First-principles data

- skutterudite iridium triarsenide: r2SCAN meta-GGA wavenumber ν̃ of the most intense IR line 194 cm⁻¹, maximum IR mode intensity 460 km/mol, sum of IR intensities 757 km/mol, max. polar LO freq. 289 cm⁻¹
- β-potassium bismuth sulfide: r²SCAN+rVV10 and r²SCAN wavenumber ν̃ of the most intense IR line 145 cm⁻¹, maximum IR mode intensity 1234 km/mol, sum of IR intensities 2171 km/mol, max. polar LO freq. 277 cm⁻¹
- PbFCl-type lanthanum oxychloride: r2SCAN meta-GGA wavenumber ν̃ of the most intense IR line 296 cm⁻¹, maximum IR mode intensity 1238 km/mol, sum of IR intensities 1894 km/mol, max. polar LO freq. 536 cm⁻¹
- strontium gallium aluminum telluride (SrGaAlTe$_{4}$) (P4/nbm, #125): r²SCAN+rVV10 and r²SCAN wavenumber ν̃ of the most intense IR line 287 cm⁻¹, maximum IR mode intensity 467 km/mol, sum of IR intensities 1733 km/mol, max. polar LO freq. 352 cm⁻¹
- zinc hexafluorotitanate (R$\bar{3}$, #148): r2SCAN meta-GGA wavenumber ν̃ of the most intense IR line 542 cm⁻¹, maximum IR mode intensity 1822 km/mol, sum of IR intensities 3768 km/mol, max. polar LO freq. 716 cm⁻¹
- SrZnSn(PO4)2 (P-1): r2SCAN meta-GGA wavenumber ν̃ of the most intense IR line 991 cm⁻¹, maximum IR mode intensity 1023 km/mol, sum of IR intensities 8512 km/mol, max. polar LO freq. 1174 cm⁻¹
- SrZnNiP$_{2}$O$_{8}$ (P$\bar{1}$, #2): r²SCAN+U and HSE06 wavenumber ν̃ of the most intense IR line 1046 cm⁻¹, maximum IR mode intensity 908 km/mol, sum of IR intensities 7872 km/mol, max. polar LO freq. 1182 cm⁻¹
- ZrBaTeO$_{6}$ (P$\bar{3}$1c, #163): r2SCAN meta-GGA wavenumber ν̃ of the most intense IR line 430 cm⁻¹, maximum IR mode intensity 2024 km/mol, sum of IR intensities 6778 km/mol, max. polar LO freq. 706 cm⁻¹